{"formula": "VMnAl", "sg": "P4/nmm", "xc": "r2SCAN meta-GGA", "orbital-resolved DOS at E_F for V 3d (eV⁻¹ per V atom)": 0.70, "orbital-resolved DOS at E_F for Mn 3d (eV⁻¹ per Mn atom)": 0.59, "orbital-resolved DOS at E_F for Al 3p (eV⁻¹ per Al atom)": 0.24}
{"formula": "Ti₅Au₆Zn", "sg": "Immm", "xc": "r2SCAN meta-GGA", "net spin moment [μB per atom]": 0.5}